Computed values

Compound  Functional  Remark  Energy of reaction with all species adsorbed separately [eV]
CH2CO* + O* -> CHCO* + OH* on Ru (10-15)  r2SCAN+rVV10//rev-vdW-DF2  not checked against measurements  0.03
Langmuir–Hinshelwood reaction O* + H2O* → 2 OH* on W(110)  optB88-vdW//rev-vdW-DF2  not checked against measurements  -0.03